Computed values

At the r2SCAN+D3(BJ) level, an isolated sheet of hexagonal GaS (P6$_3$mc) (2-layer slab) shows a mean distance to the nearest neighbour of 2.327 Å, a height between the outermost atoms of 12.35 Å and a mean spacing of the layers of 7.770 Å.
According to LDA, an orthorhombic IrSi$_2$Ta(100) slab (Pmn2$_1$) (slab thickness = 6.2 Å) has a density of states within about 0.2 eV of the Fermi level of 0.648 states/eV per atom.
According to PBEsol0, monoclinic Mo$_3$S$_8$W (Cm) has a theoretical widest gap near the Fermi level of 2.000 eV and a theoretical gap between filled and empty levels of 2.000 eV.
At the r2SCAN+D4 level, an isolated sheet of monoclinic BiSb$_3$Te$_6$ (Pm) (2-layer slab) shows an electron affinity of 4.2 eV.